First-principles data

formula	symmetry	system	theory	result
arsenopyrite-type iridium pernitride	-	(001)-oriented surface, 6.9 Å slab	r2SCAN	average nearest-neighbour interatomic distance 1.525 Å; extent of the slab's atomic coordinates along the surface normal 5.527 Å; minimum interatomic distance 1.252 Å
GaB₄As₅	Imm2	(100)-oriented surface, 3.5 Å slab	r2SCAN	average nearest-neighbour interatomic distance 2.020 Å; extent of the slab's atomic coordinates along the surface normal 2.576 Å; minimum interatomic distance 1.967 Å
Fr₂Ni₃S₄	Fmmm	(110)-oriented surface, 5.1 Å slab	r2SCAN	average nearest-neighbour interatomic distance 2.430 Å; extent of the slab's atomic coordinates along the surface normal 4.776 Å; minimum interatomic distance 2.080 Å
Fe5Pt2Pd2Ni	P4mm	(110) surface, 7.5 Å film	PBEsol	average nearest-neighbour interatomic distance 2.521 Å; extent of the slab's atomic coordinates along the surface normal 5.747 Å; minimum interatomic distance 2.355 Å
MnFe3Ni	I4mm	(110) surface, 9.8 Å film	r2SCAN	average nearest-neighbour interatomic distance 2.426 Å; extent of the slab's atomic coordinates along the surface normal 8.201 Å; minimum interatomic distance 2.350 Å
CsO₄Br	I4₁/amd	(001)-oriented surface, 7.4 Å slab	HSE06	average nearest-neighbour interatomic distance 1.877 Å; extent of the slab's atomic coordinates along the surface normal 5.516 Å; minimum interatomic distance 1.608 Å
CrMnSe4	P2/m	sheet, 2 layers	r²SCAN+rVV10	average nearest-neighbour interatomic distance 2.472 Å; thickness t measured between outermost atomic centres 8.737 Å; mean spacing of neighbouring layers 5.821 Å
Ru₄Ni	Immm	(001)-oriented surface, 13.1 Å slab	r2SCAN	average nearest-neighbour interatomic distance 2.520 Å; extent of the slab's atomic coordinates along the surface normal 11.46 Å; minimum interatomic distance 2.463 Å